Computed values

With LDA, we obtain for GaInSe2 (space group P2/m, monoclinic) an average DOS within approximately ±0.4 eV of the Fermi level of 0.383 states/eV per atom.
With PBEsol, we obtain for Re4NbTa3Hf4 (space group P2/m, monoclinic) a V/N of 18 Å³/atom.
Calculations on AsP3 (space group R-3m, rhombohedral) with rev-vdW-DF2 yield a computed band gap Eg of 0.0 eV.
Calculations on titanium at the tungsten position in ε-Fe2N-type W2C (5.56% Ti substitution) with PBE yield an average DOS within approximately ±0.4 eV of the Fermi level of 0.511 states/eV per atom.
Measurements on ZrO2 (phase not stated) find an electron affinity of 2.5 eV. Calculations on the (100) facet of tetragonal ZrO2 (film thickness 5.4 Å) with PBE yield an electron affinity (EA) of 2.1 eV.
Calculations on neutral sulfur on the lithium site in AlLiS2 (space group P3m1, trigonal) (supercell of 36 atoms) with HSEsol yield a computed width of the largest electronic gap close to EF of 1.737 eV, a computed electronic gap between occupied and empty levels of 0.000 eV, a net spin magnetisation per cell of 1 μ_B and a largest atomic spin magnetic moment of 0.033 μ_B.
Calculations on the (100) facet of Li3PS4 (space group I-42m, tetragonal) (film thickness 5.6 Å) with PBE yield a surface energy of 0.4 J/m2.
Calculations on a two-dimensional crystal of TiGe3S4Se4 with LDA (remark: doubtful: it includes the strain energy of another functional's geometry) yield an alloy formation energy referenced to the corresponding TiSSe and GeSSe sheets of 33.51 meV atom⁻¹.
With r2SCAN, we obtain for the (0001) facet of Co3Ta (space group R-3m, rhombohedral) (film thickness 10.3 Å) a vacuum work function of 4.9 eV.
Calculations on the (11-20) facet of ZnMgSSe (space group P3m1, trigonal) (film thickness 10.0 Å) with WC (remark: doubtful: it includes the strain energy of another functional's geometry) yield a surface energy of 0.5 J/m2.
Calculations on a neutral oxygen-site vacancy (site 4 of 5) in TiBaO3 (space group C2221, orthorhombic) (30-atom simulation cell, with respect to the elemental phases) with PBEsol yield a defect formation enthalpy ΔHf of 5.5 eV.
Calculations on the (100) surface of AuTlSe2 (space group I-4m2) (9.1 Å film) with r2SCAN (remark: doubtful: the cells may differ in a second way, such as a distortion that only some of them made, so their differences needn't come from the stated change) yield an average DOS within approximately ±0.2 eV of the Fermi level of 0.363 states/eV per atom.
Calculations on Cd3ZnTeSe2S (space group Cm, monoclinic) with Stillinger-Weber (force field) yield a shear modulus (VRH average) of 30.32 GPa, a Hill Young's modulus EH of 77.29 GPa, a largest normal-mode wavenumber at the simulation cell's Brillouin-zone center of 387.9 cm-1, a Zn4TeSe2S–Cd4TeSe2S mixing energy (P-42m endmembers as reference) of 10.28 meV atom⁻¹, a Poisson's ratio (Hill) of 0.275 and a vL (polycrystal) of 4.208 km/s.
With PBE, we obtain for In5Ta2Hf4 (space group C2/c, monoclinic) a crystal density of 11.43 g/cc, an average nearest-neighbour interatomic distance of 2.937 Å, an a of 9.670 Å, a b-axis lattice constant of 16.92 Å, a c-axis lattice parameter of 5.857 Å and an interaxial angle β in the conventional cell of 90.38 deg.
With LDA, we obtain for WMoIr2O10 (space group Cm, monoclinic) a formation energy from the elements of -1.7 eV/atom.
With PBE, we obtain for the (010) facet of VNbP2 (space group Imm2, orthorhombic) (film thickness 4.9 Å) a vacuum work function of 4.6 eV.
Calculations on Cs2H4AsPO8 (space group Pm, monoclinic) with PBE (remark: doubtful: the cell and its end members may not have kept one structure) yield a CsH2AsO4–CsH2PO4 mixing energy (P21/m endmembers as reference) of 2.421 meV atom⁻¹.
With PET-OMAD-S+D3(BJ) (machine-learned potential), we obtain for In6P3SbAs2 (space group P31m, trigonal) a bulk modulus B0 of 61 GPa.
With r2SCAN, we obtain for the (001) facet of TiZrO4 (space group P21, monoclinic) (film thickness 10.3 Å) an IP of 4.4 eV.
Calculations on the (11-20) facet of HgCdS2 (space group P3m1, trigonal) (film thickness 4.1 Å) with vdW-DF-cx yield an electron affinity (EA) of 4.1 eV.
Calculations on a sheet of CrPS4 (space group C2/m) (2 layers) with HSE06 yield an IP of 6.6 eV.
With RPBE, we obtain for TaYC2 (space group R-3m, rhombohedral) an average DOS within approximately ±0.2 eV of the Fermi level of 0.166 states/eV per atom.
With HSE06, we obtain for the (11-20) surface of CdHgTe2 (space group P3m1) (9.2 Å film) an electron affinity (EA) of 3.9 eV.
With LDA, we obtain for WFeGa2Ge2 (space group P-4m2) a total magnetic moment per atom of 0.3 μB per atom.
With r2SCAN, we obtain for the (11-20) facet of AlBNP (space group P3m1, trigonal) (film thickness 7.9 Å) an IP of 5.3 eV.
Calculations on Hf substituting for Ta in Ta (space group Im-3m) (6.25% Hf) with optB88-vdW yield an average DOS within approximately ±0.4 eV of the Fermi level of 1.354 states/eV per atom.
Experimentally, WN (phase not stated) has a work function of 5 eV (capacitor top electrode material). Calculations on the (11-20) facet of delta-WN (space group P-6m2, hexagonal) (film thickness 5.7 Å) with PBE yield a vacuum work function of 4.5 eV.
Calculations on the (110) facet of CsCl-type RuSc (film thickness 9.1 Å) with PBE yield a vacuum work function of 4.0 eV.
Calculations on NbTi2N3 (space group P-3m1, trigonal) with PBEsol yield a V/N of 10 Å³/atom.
Calculations on AlRe3 (space group Fm-3m) with MS2 yield an average DOS within approximately ±0.4 eV of the Fermi level of 0.681 states/eV per atom.
With LDA, we obtain for Al7Ni (space group P-1, triclinic) an average DOS within approximately ±0.4 eV of the Fermi level of 0.419 states/eV per atom.
With PBE, we obtain for neutral interstitial oxygen in Zr3O (space group P6322, hexagonal) (supercell of 24 atoms) a largest displacement of a host atom of 0.027 Å.